Co1 Cr1 Mg1 O4 [P4₁22] | HSE06 | calculated band gap 3.88 eV